formula & case & functional & interatomic distance d_C–N from the defect C, averaged over 3 adjacent N atoms [Å] & interatomic distance d_Si–N from the defect Si, averaged over 3 adjacent N atoms [Å] \\
\hline
c-BN & C$_\text{B}$–Si$_\text{B}$ complex, charge 0, Cs symmetry & HSE06 at r2SCAN's lattice & 1.493 & 1.696 \\